Calculated properties

[LAK on r2SCAN geometries] amorphous Ga2O3, O atom (bonded to 3 Ga; 3.07 Å from the defect) at interstitial H (charge -1; as H on metal; nearest metals Ga at 1.5 Å, Ga at 2.6 Å, Ga at 3.4 Å, Ga at 3.4 Å and Ga at 3.5 Å) (remark: such values missed their lab check; a learned potential made the glass; usually not the lowest form at this charge): oxygen-17 quadrupolar coupling C_Q = 5.75 MHz